crystal, symmetry, system, method, remark, result
Hf2PdNi3Al2, No. 115, "neutral antisite Pd on the Ni sublattice (site 1 of 3), 32-atom host supercell, chemical potentials taken from the elemental phases", r²SCAN, -, formation energy E_f -0.18 eV
LaTaO4, No. 36, "Bi substitutional on Ta, 1 out of 4", HSE06, doubtful: two programs disagree under PBEsol, substitutional energy 8.56 eV
Zr2SeTe3, No. 6, "atomically thin sheet, 1 monolayer", HSE06+D3(BJ), -, electronic density of states near the Fermi level (within about 0.2 eV) 0.066 states/eV per atom
SnGe2Se6, No. 15, -, r²SCAN, -, cell volume per atom 29.2 Å³ per atom
Zr2TiC, No. 187, "B substitutional on C, 1 out of 8", r²SCAN, -, lattice parameter a 3.194 Å; lattice parameter c 15.71 Å; average bond length at the dopant site (6 nearest neighbors) 2.273 Å; lattice volume change on a per-atom basis 0.706 %
Zr2S3Te, No. 12, "Br substitutional on S (site 2 of 3), 1 out of 18", HSE06+D3(BJ), doubtful: it includes the strain energy of another functional's geometry, substitutional energy 0.28 eV
VNbO4, No. 13, "F substitutional on O (next to 2 Nb and 1 V), 1 out of 16", r²SCAN, -, total magnetic moment per cell 9 μB; largest single-site spin moment (m_max) 1.893 μB
Yb2CN2O2, No. 164, "B substitutional on C, 1 out of 4", r²SCAN, doubtful, electronic density of states near the Fermi level (within about 0.4 eV) 2.641 states/eV per atom
Mg6Pd5Sn, No. 71, -, PBEsol, -, cell volume per atom 16.5 Å³ per atom
Mg2Pd5Al, No. 55, -, r²SCAN, -, electronic density of states near the Fermi level (within about 0.4 eV) 0.225 states/eV per atom
Cu2GeSSe2(1 0 0) surface, No. 36, 5.8 Å thick film, HSEsol+SOC, -, calculated minimum direct band gap 2.039 eV
Sc4SnC2Se(11-20) surface, No. 187, 5.1 Å thick film, r²SCAN, -, E_vac − E_VBM 3.61 eV